Crystal, Symmetry, Functional, Remark, Result
epsilon-Fe5Al8, -, WC, -, density of states within about 0.4 eV of the Fermi level 0.540 states/eV per atom; spin polarisation near the Fermi level -50.97 %; largest spin moment on one atom 1.793 μB
trigonal Ga2AlAs3, #157, GAM, doubtful, mean electronic relative permittivity 11.10; long-wavelength refractive index (mean over directions) 3.332